hexagonal Na₂NbS₄V (space group P6̄m2, hexagonal), neutral S antisite on the Na site, 32-atom supercell by DFT-PBEsol (remark: doubtful) => net spin moment of the cell 0.284 μB, largest spin moment on one atom 0.046 μB
tetragonal BeCdO₂ (space group I4̄2d, tetragonal), N replacing O, doped with 5% nitrogen by DFT-PBEsol => net spin moment of the cell 1 μB, largest spin moment on one atom 0.453 μB
cubic Mo₅W₃ (space group Im3̄m, cubic), Fe replacing Mo (next to 8 Mo), 1 out of 20 by DFT-r2SCAN (remark: doubtful) => net spin moment of the cell 3.268 μB
trigonal F₆Rb₂Rh (space group P3̄m1, trigonal), neutral Rb vacancy, 27-atom supercell by r²SCAN+rVV10 => net spin moment of the cell 4 μB, largest spin moment on one atom 0.800 μB
rhombohedral Cl₆KLaNa₂ (space group R3, rhombohedral), Pb replacing Na (site 1 of 2), 1 out of 6 by DFT-r2SCAN => net spin moment of the cell 1 μB, largest spin moment on one atom 0.309 μB
Ba2H3Br (space group P-3m1), Se substituting for Br, 1 in 9 by DFT (LDA) (remark: doubtful: the k-mesh, or the interpolation on it, may be too coarse) => net spin moment of the cell 0.491 μB, largest spin moment on one atom 0.021 μB
hexagonal C₃CoN₃Sr₃ (space group P6₃/m, hexagonal), Fe replacing Co, 1 out of 4 by Hartree-Fock => net spin moment of the cell 1 μB, largest spin moment on one atom 3.442 μB
Ni₂O₄Si spinel, P replacing Si, 1 out of 8 by DFT-PBEsol => net spin moment of the cell 31 μB, largest spin moment on one atom 1.563 μB
monoclinic Al₅Cr (space group C2/c, monoclinic), Mn replacing Cr, 1 out of 6 by DFT-PBEsol (remark: doubtful) => net spin moment of the cell 0.591 μB, largest spin moment on one atom 0.854 μB
Ga3AlSiO8 (space group Cm), P substituting for O (site 6 of 8), 1 in 16 by TM => net spin moment of the cell 1 μB, largest spin moment on one atom 0.330 μB
cubic AlFeMn₂ (space group F4̄3m, cubic), neutral Al antisite on the Mn site (next to 4 Fe and 4 Mn), 32-atom supercell by r²SCAN+rVV10 (remark: doubtful: a reported test of magnetic order or of stability may not show what is said of it) => net spin moment of the cell 67.29 μB, largest spin moment on one atom 3.507 μB
wolframite-type MgMoO₄, Pb replacing Mo, 1 out of 4 by DFT-r2SCAN => net spin moment of the cell 2 μB, largest spin moment on one atom 0.766 μB
monoclinic CoO₂Se₂Sr₂Zn (space group Cm, monoclinic), neutral Se vacancy (next to 3 Co), 32-atom supercell by DFT-r2SCAN => net spin moment of the cell 0.000 μB, largest spin moment on one atom 2.194 μB
tetragonal BeO (space group P4₂/mnm, tetragonal), Au replacing Be, 1 out of 32 by DFT-r2SCAN => net spin moment of the cell 1 μB, largest spin moment on one atom 0.452 μB
trigonal Mo₂S₅Te₃W₂ (space group P3m1, trigonal), neutral Te vacancy (site 2 of 3), 48-atom supercell by DFT-PBEsol => net spin moment of the cell 0.000 μB, largest spin moment on one atom 0.000 μB
orthorhombic Ni₃O₈V₂ (space group Cmce, orthorhombic), Co replacing vanadium, 1 out of 4 by DFT-r2SCAN => net spin moment of the cell 16 μB, largest spin moment on one atom 2.861 μB